Simulation summary

Compound; Symmetry; Theory; Mean onsite force constant of the cadmium atoms [N/m]; Mean onsite force constant of the tellurium atoms [N/m]; Mean onsite force constant of the selenium atoms [N/m]
Cd4Se3Te; Pmm2, no. 25; r2SCAN+rVV10; 85; 114; 114